According to r2SCAN+rVV10, one triplet O2 molecule in standard-density a-SiO2 network prepared by the bond-switch technique (energetically preferred site in one glass model, centered 3.15 Å from the nearest atom of the unperturbed network, closest approach O–O at 3.14 Å, guest at rest) (remark: the glass is a bond-switching model; the search can miss sites where the gas takes an electron or reacts) has a harmonic wavenumber of the guest with the glass held still (highest mode) of 1640 cm-1, a harmonic wavenumber of the guest with the glass held still (2nd highest mode) of 100 cm-1, a harmonic wavenumber of the guest with the glass held still (3rd highest mode) of 80 cm-1, a harmonic wavenumber of the guest with the glass held still (4th highest mode) of 60 cm-1, a harmonic wavenumber of the guest with the glass held still (5th highest mode) of 50 cm-1 and a harmonic wavenumber of the guest with the glass held still (6th highest mode) of 30 cm-1.